1. triclinic zinc nickel selenide (Zn4NiSe5) (P1): r2SCAN shifted to the HSE06 gap RI (long-wavelength limit) 2.52, high-frequency relative permittivity 6.35, refractive index at a wavelength of 589 nm 2.90, double refraction at long wavelengths 0.092, birefringence at a wavelength of 589 nm 0.390, direct absorption onset at α = 1 μm⁻¹ 2.02 eV